compound & space group & case & functional & remark & result & lab value \\
\hline
Fe6GeV & P4/mmm, No. 123 & - & r²SCAN & - & ρ_calc 7.92 g/cc; ΔE vs. competing phases 48 meV atom⁻¹; cohesive energy Ec 4.64 eV/atom; density of states at the Fermi energy 0.78 per eV per atom & - \\
AgHg2BS4 & I-4 & - & NEVPT2 & - & Co(II) ⁴T1(F) d–d band energy 0.797 eV; Co²⁺ ⁴A_2 → ⁴T_1(P) transition energy 2.34 eV & - \\
MgTe4Zn3 & I-42m, No. 121 & (103) slab & r2SCAN+rVV10 & - & surface energy σ 0.56 J m-2 & - \\
Gd5O12Y3 & I212121, No. 24 & - & r²SCAN & - & E_f -3.78 eV/atom & - \\
AlCo2Si2 & P-3m1, No. 164 & sulfur interstitial (S_i) & r²SCAN & - & ΔV_rel(S_i) 15.6 Å³; total magnetic moment of the cell with one extra S atom relative to the pristine cell 0.59 μB & - \\
yttrium disilicide (YSi2) & P6/mmm, No. 191 & (10-11) slab & r²SCAN & - & vacuum work function 4.07 eV & YSi2 (phase not stated): work function 3.26 eV \\
Dy3O12Sb5 & I-43m, No. 217 & - & r²SCAN & - & E_f -2.43 eV/atom & - \\
SeTe3Zn4 & P-43m, No. 215 & hydrogen interstitial (H_i) & r2SCAN+rVV10, against HSE06's band edges & - & energy separation between the deepest defect level and the nearest band edge 0.95 eV; donor CTL below the CB minimum 0.95 eV; defect acceptor level above the valence band edge 1.13 eV; H⁺ interstitial formation energy at the valence band edge 1.08 eV & - \\
CaCu5-type lanthanum pentanickel & P6/mmm, No. 191 & - & r²SCAN & - & elongation ratio of the Wulff shape 1.089; ECS flatness 1; percentage of total facet area from the dominant form in the equilibrium morphology 33 %; weighted surface energy of the Wulff shape 1.87 J m-2; energy of formation of a 5 nm nanocrystal -0.034 eV/atom; degree of sphericity of the equilibrium crystal habit 0.97 & - \\
BaMg2Sb2 & P-3m1, No. 164 & - & HSE & - & theoretical E_gap 1.36 eV & - \\
Ag40O32Si7Sn & Cm, No. 8 & - & r2SCANh & - & theoretical band gap in the presence of spin-orbit coupling 1.46 eV; ρ_calc 7.47 g/cc; ΔE vs. competing phases 21 meV atom⁻¹ & - \\
Dy3O3Sb & C2/m, No. 12 & - & r2SCAN+rVV10 & - & energy separation to the next conduction band at the CBM 0.51 eV; minimum splitting between the top two valence bands near the VBM 0.06 eV; hole effective mass in the lightest direction 0.11 m0; mh* along the heaviest direction 6.54 m0; energy separation between the VBM and the opposite-spin valence band edge 0.00 eV; vertical energy spacing from the valence band edge to the next band below 0.24 eV & - \\
F6MgPb & R-3, No. 148 & - & r2SCAN+rVV10 & - & ρ_calc 5.47 g/cc; ΔE vs. competing phases -23 meV atom⁻¹; cohesive energy Ec 4.07 eV/atom & - \\
AgGaCr4S8 & F-43m & - & r²SCAN & - & cell volume per atom 18.4 Å³/atom & - \\
NiTi7(CO3)16 & P-1 & - & r²SCAN & - & ρ_calc 2.71 g/cc; ΔE vs. competing phases 68 meV atom⁻¹; cohesive energy Ec 5.96 eV/atom & - \\
Tc3Ni7 & C2/m & - & r²SCAN & - & bulk modulus K 231 GPa & - \\
Co3CsO6 & Cmcm, No. 63 & - & r²SCAN & - & percentage of total facet area from the dominant form in the equilibrium morphology 50 %; ECS flatness 2.18 & - \\
zinc carbodiimide (ZnCN2) & I-42d, No. 122 & - & r²SCAN & - & r2SCAN high-frequency relative permittivity 3.51 & - \\
Cu2InAlS4 & I-4 & - & an optimally tuned hybrid (PBE-based) & - & tuned short-range exact-exchange admixture 25.0 %; Wannier spread Ω of the orbital used for tuning 3.82 Å² & - \\
NPr2 & R-3m, No. 166 & - & r²SCAN & - & ρ_calc 6.46 g/cc; ΔE vs. competing phases 39 meV atom⁻¹; density of states at the Fermi energy 0.37 per eV per atom & - \\
alpha-trizinc divanadate & - & - & DD-RSH-CAM with spin-orbit coupling & - & theoretical minimum direct energy gap less the fundamental gap with the dielectric-dependent range-separated hybrid DD-RSH-CAM 0.12 eV & - \\
AgBiCl4 & P2/c, No. 13 & - & r²SCAN & - & ρ_calc 4.60 g/cc; ΔE vs. competing phases -5 meV atom⁻¹; cohesive energy Ec 2.71 eV/atom & - \\
Ba3Y4O9 & R32 & - & r²SCAN & - & net magnetization 0.00 μB per atom & - \\
Ag7CuCr8Hf8S32 & Fmm2 & - & r²SCAN & - & elastic shear modulus 29 GPa; Young's modulus E 79 GPa & - \\
praseodymium zirconate pyrochlore & - & - & HSE06 with spin-orbit coupling where it matters, at 300 K & without spin-orbit coupling & electron density-of-states effective mass (HSE06) 0.74 m0 & - \\
CaN2Zr & R-3m, No. 166 & - & r²SCAN & - & net magnetization 0.00 μB per atom & - \\
Ni8Ga & I4/mmm & - & r²SCAN & - & ρ_calc 9.26 g/cc; ΔE vs. competing phases 25 meV atom⁻¹; cohesive energy Ec 4.55 eV/atom; density of states at the Fermi energy 0.91 per eV per atom & - \\
P2SrZr & R-3m, No. 166 & - & r2SCAN+rVV10 & - & bulk modulus K 83 GPa & - \\
Sc4AsS3 & I4/mmm & - & r2SCAN+rVV10 & - & bulk modulus K 104 GPa & - \\
NaO2Ta & P63/mmc, No. 194 & - & HSE & - & theoretical E_gap 2.35 eV & - \\
Cd2NiRh3 & R-3m, No. 166 & (10-11) slab, no spin & r²SCAN & - & surface energy σ 1.62 J m-2 & - \\
YZrN2 & R-3m & interstitial B & r²SCAN & - & total magnetic moment of the cell with one extra B atom relative to the pristine cell 0.00 μB & - \\